Calculated properties

Y2RuPt3Ge4 (P-4m2, #115) was studied in r²SCAN, where its ΔE_f equals -0.91 eV per atom.
Within r²SCAN, ErOsB4 (Pbam) is found to have a N(E_F) including spin-orbit coupling of 0.14 per eV per atom.
Within r2SCAN+U, Ni2CoNpO8 (Cmmm) is found to have a net magnetic moment μ of 0.36 μB per atom.
Ni2Au3Zn4 (C2/m, #12) was studied in r²SCAN, where its product of resistivity and electron mean free path along the least favourable axis equals 12.7 ×10⁻¹⁶ Ω m².
HgCrAsO6 (P312, #149) was studied in r2SCAN+U, where its ΔE_f equals -1.29 eV per atom.
Within r²SCAN, DyNiBi (F-43m) is found to have an electron effective mass for density of states calculations of 2.7 m₀, an effective density of states in the conduction band at 300 K of 1.1e+20 cm^-3, an energy offset of the second conduction band from the first of 1.97 eV, a m_h* of 0.28 m₀, a m_dh* of 0.84 m₀ and a valence band effective density of states N_v at 300 K of 1.9e+19 cm^-3.
Hg2Tl6SeS2 (C2/m, #12) was studied in r2SCAN+rVV10, where its ΔE_f equals -0.28 eV per atom.
Within r²SCAN, Ta2Cr3Ge (P63/mmc, #194) is found to have a product of resistivity and electron mean free path along the least favourable axis of 25.9 ×10⁻¹⁶ Ω m².